DFT results

copper (space group Fm$\bar{3}$m, cubic), three-layer (111) twin lamella, for the two interfaces together
functional: RPBE on r2SCAN geometries
remark: not checked against measurements
fault energy: 39.8 mJ/m²

180° domain wall of (110) orientation in Hf$_{0.5}$Zr$_{0.5}$O$_{2}$ in its polar orthorhombic Pca2_1 structure, with the tetragonal pattern reversed and the polar layers in register, cations ordered in planes that alternate along a
functional: r2SCAN+rVV10
mean bond length of Hf (inside a domain): 2.144 Å
mean bond length of Zr (inside a domain): 2.159 Å
mean bond length of Zr (at the wall): 2.164 Å
mean bond length of Hf (at the wall): 2.141 Å
mean bond length of Zr (at the moving wall's transition state): 2.165 Å
mean bond length of Hf (at the moving wall's transition state): 2.137 Å

freestanding ($\bar{1}$11)-oriented monoclinic Hf$_{0.5}$Zr$_{0.5}$O$_{2}$ (P21/c) thin film with a thickness of 8 cation layers, ordering: alternating Hf/Zr planes, in-plane lattice: relaxed, areas: as cut, adsorbates: none
functional: PBEsol on r2SCAN+rVV10 geometries
remark: not checked against measurements
surface energy (mean of both faces): 1.10 J/m2
energy relative to the bulk monoclinic (P21/c) phase: 188.0 meV per cation
magnitude of the difference between its faces' vacuum levels: 0.04 eV

ruthenium (space group P6$_{3}$/mmc, hexagonal), migration of a substitutional Sn impurity atom into a neighboring V_Ru, 2.64 Å hop along (0.33, 0.67, 0.5) in fractional coordinates
functional: r2SCAN + a wind-force scattering model
remark: this method missed its lab check; its sign is often wrong in transition metals
electron-wind coefficient K, the wind's effective charge times the resistivity (negative if pushed along the electron flow) (current along the jump): 92 μΩ cm
electron-wind coefficient K, the wind's effective charge times the resistivity (negative if pushed along the electron flow) (current along c): 105 μΩ cm
electron-wind coefficient K, the wind's effective charge times the resistivity (negative if pushed along the electron flow) (current across c): 66 μΩ cm

an isolated pair of neutral Be and O atoms, lowest electronic state found, spin-unrestricted
functional: scalar-relativistic r2SCAN
net number of unpaired spins (0.45 Å apart): 0.00
net number of unpaired spins (0.5 Å apart): 0.00
net number of unpaired spins (0.8 Å apart): 0.00
net number of unpaired spins (0.9 Å apart): 0.00
net number of unpaired spins (1 Å apart): 0.00
net number of unpaired spins (1.1 Å apart): 0.00

H interstitial in amorphous In-Zn-O (In:Zn = 2:1), mean value over samples
functional: r2SCAN
remark: a learned potential made the glass; the activation energy is too high, to judge by measurements
long-range migration barrier from the deepest site (charge +1): 1.35 eV

H-covered 4H-SiC(0001) with bilayer steps, apart from the reacting sites, reaction SiH2Cl* + H* → SiH2* + HCl(g) (elimination from an adsorbed fragment; the group's Cl leaves with the other site's H, and its Si atom bonds to that site) at two neighbouring atoms of a step's edge (C-SiH2Cl and C-H), A = 2.62 nm² per surface cell
functional: HSE06-D3(BJ)//r2SCAN+rVV10
remark: not checked against measurements; a higher saddle may lie on the way; the reference surface relaxed to a lower form; the saddle covers only part of the step
activation barrier: 3.42 eV
reverse barrier (from the adsorbed products): 0.37 eV

quartz (silica) (space group P3$_{2}$21, trigonal), $\mathrm{B_{Si}}$-$\mathrm{Sn_{Si}}$, charge 0, spin 1/2, about C1 symmetry, nucleus: Si with 4 O at 1.60 to 1.65 Å, 3.11 Å from the atom with the most spin
functional: PBEsol on HSE06 geometries
net spin on the atom (in its Voronoi cell): 0.000 electrons